Calculated properties

According to r²SCAN ΔSCF on r²SCAN+rVV10 geometries, a Mg atom (bonded to 2 C, and to 4 Mo of the surface) of intact adsorbed MgCp2 on clean Mo(110) (θ = 0.89 nm⁻²) (remark: not checked against measurements; partly dissociated, with a bond stretched by over 18%) has a core-level Mg 2p3/2 binding-energy shift (relative to Mg bonded to 10 C in gaseous MgCp2, after adding the adsorbate-free surface's work function) of -2.27 eV, an initial-state part of the Mg 2p3/2 shift (relative to Mg bonded to 10 C in gaseous MgCp2, after adding the adsorbate-free surface's work function) of 0.70 eV and a final-state (screening) part of the Mg 2p3/2 shift (relative to Mg bonded to 10 C in gaseous MgCp2, after adding the adsorbate-free surface's work function) of -2.97 eV.
At the HISS level, F on O's site in amorphous In-Ga-Zn oxide (In:Ga:Zn = 5:1:6) (at an O site originally bonded to In at 2.14 Å, In at 2.20 Å, In at 2.21 Å) (remark: a learned potential made the glass; not checked against measurements; one site in one model) shows a ΔE_rxn of O vacancy filling (½F₂ reference, charge 0 → +1, EF = EC, negative when favored) of -4.25 eV and a ΔE_rxn of O vacancy filling (½F₂ reference, charge +2 → +1, EF = EC, negative when favored) of -4.46 eV.
According to HSE06 on r²SCAN geometries, an O atom (bonded to 2 In and 1 Zn; 3.28 Å from the defect) at an O vacancy holding one H (charge -1; as H on metal; the missing O was bonded to 1 In, 1 Ga and 2 Zn; nearest metals Ga at 1.7 Å, Zn at 1.9 Å, In at 2.4 Å, Zn at 2.5 Å and Ga at 3.5 Å) in a-InGaZnO₄ model prepared by cooling at 3 K/ps (remark: such values missed their lab check; a learned potential made the glass; it may ionize in a larger cell; metals trap two of the electrons, and in HSE06 such forms are almost never as stable as charge +1) has an electric quadrupole coupling constant C_Q of the O-17 nucleus of 5.78 MHz.
According to scalar-relativistic LDA, the isolated neutral N–Sr diatomic system (lowest state found, E(AB) − E(A) − E(B)) (remark: not checked against measurements) has an interaction energy at a separation of 1 Å of 39.92 eV, an interaction energy at a separation of 1.1 Å of 22.83 eV, an interaction energy at a separation of 1.2 Å of 12.76 eV, an interaction energy at a separation of 1.3 Å of 6.761 eV, an interaction energy at a separation of 1.4 Å of 3.078 eV and an interaction energy at a separation of 1.5 Å of 0.739 eV.
According to BEEF-vdW on rev-vdW-DF2 geometries, an ordered monolayer of the alkene C14H12 (Si-H* + R-CH=CH2 → Si-CH2CH2R*, R = biphenyl-4-yl) on (111) face of Si with one Si–H bond per top-layer atom (areal density 5.21 nm⁻², 2-molecule supercell) (remark: this kind of calculation missed its lab check; such changes were mostly too negative) has a work function change upon coating (vacuum level shift, no band bending) of -0.71 eV.
According to RPBE//r²SCAN+rVV10, the reaction In* + 3 F* + HBr(g) → In vacancy + InF2Br(g) + HF(g) at a top In atom (originally bonded to 3 O and 3 F) on fluorinated (111)-oriented slab of bixbyite In₂O₃ with 3.4 × 10¹⁴ fluorine atoms per cm² (cell area 1.78 nm²) (remark: r2SCAN+rVV10 missed its lab check on which materials etch) has an overall reaction energy, normalised to the number of atoms removed of 3.05 eV.
According to PBEsol on HSE06 geometries, tantalum at the hafnium position in m-hafnium oxide (charge 0, spin 1/2, about C1 symmetry, nucleus: Ta with 7 O at 2.01 to 2.22 Å, part of the defect and with the most spin) has a site spin magnetisation (Voronoi-cell integration) of 0.556 electrons.
At the RPBE//rev-vdW-DF2 level, the surface reaction between RuF₅* and Si(CH₃)₃* giving RuF₄* and SiF(CH₃)₃* on ruthenium (0001) (remark: this method puts whole depositions too far uphill) shows a reaction energy with each species adsorbed separately of -1.18 eV.
According to r²SCAN on HSE06 geometries, P on O's site in MgO (space group Fm-3m) (charge 0, spin 1/2, about D3d symmetry, nucleus: O with 6 Mg at 2.06 to 2.15 Å, 3.08 Å from the atom with the most spin, mean of 6 alike) has a CQ(¹⁷O) of 1.20 MHz and a site spin magnetisation (Voronoi-cell integration) of -0.003 electrons.
At the r²SCAN ΔSCF on r²SCAN+rVV10 geometries level, a Cl atom (bonded to Al; accepting an H bond from O) of intact adsorbed AlMe2Cl on O-terminated TiN(111) (1 ML of O on the sites of the next N layer, with H on one third of the O atoms) (θ = 1.08 nm⁻²) (remark: not checked against measurements; an idealized termination) shows an initial-state part of the Cl 2p3/2 shift (relative to Cl bonded to Al in gaseous AlMe2Cl, after adding the adsorbate-free surface's work function) of -1.19 eV.
At the ωB97M-V//ωB97X-D3(BJ) level, the gas-phase dissociation HfCl2(OMe) → HfCl(OMe) + Cl (remark: not checked against measurements; the spin-orbit correction may lower a closed shell slightly too much) shows a dissociation energy at 0 K of 5.02 eV.
According to r²SCAN+rVV10, the reaction O-H* + HfCl4 → O-HfCl3* + HCl (first ligand exchange) on α-quartz SiO2(10-10) with 7.6 vicinal silanols per nm² (surface supercell of 1.31 nm²) has a Bader atomic charge Q(Hf) of the reacting atom in the transition-state structure of 2.48 e and a Bader atomic charge Q(Cl) of the reacting atom in the transition-state structure of -0.35 e.